Computed values

Within RPBE//r²SCAN+rVV10, the etch reaction NiCl2(s) + 2 HNMe2(g) → Ni(NMe2)2(g) + 2 HCl(g) of bulk NiCl2 (space group R-3m) (remark: only r2SCAN+rVV10 has a lab check's verdict; its electronic state is in doubt) is found to have an overall reaction energy per atom removed of 2.28 eV.

F bound to the Al vacancy in cubic platinum dialuminide (space group Fm-3m, No. 225) (2-fold Al-coordinated F, one Pt transferred from the Pt to the Al sublattice, relative to the defect-free host, F supplied by HF with H2 as by-product, Al at its elemental chemical potential) was studied in RPBE on rescaled r²SCAN geometries (remark: not checked against measurements), where its solution energy (without zero-point energy) equals 2.55 eV and its solution energy (with zero-point energy from r2SCAN) equals 2.49 eV.

Within PBE0-D3(BJ)/SMD//B3LYP-D4, the reaction of OH⁻(aq) with the low-k SiOCH model cluster SiF3-CH3 that cleaves the Si–C bond (1 further explicit water, etchant at 1 mol/L, associative path) (remark: this method missed its lab check; the change with temperature is unreliable; with so few waters the separated reactants lie too high, so the etchant seems too reactive) is found to have a log10 of the Eyring rate per bond in s⁻¹ (80 °C, 1 mol/L of etchant) of -8.2.

The point defect Mo_B in c-boron monophosphide (q = +1, spin state 2S = 2) was studied in r²SCAN, where its distance from Mo to P (the 4 nearest P) equals 2.26 Å and its stretching force constant between Mo and P (the 4 nearest P) equals 16.8 eV/Å².